{"formula": "methylated amorphous SiO2 (a model of SiOCH), with 2.8 Si-CH3 and 1.4 OH per nm², carrying the product of O-H* + RuCp2 → O-Ru(C5H5)* + CpH", "case": "reaction Ru(C5H5)* + H2 → RuH* + CpH, 1.45 nm² cell, gas at 10 Pa", "xc": "transition-state theory on rev-vdW-DF2//r²SCAN+rVV10", "remark": "not checked against measurements; one patch of a glass that a learned potential made; the slab may have a lower form; with estimated vibrations", "E_A (Arrhenius) for volatile product desorption at 250 °C [eV]": 3.16, "log10 of the rate coefficient for desorption of the gaseous product in s⁻¹ at 250 °C": -11.9}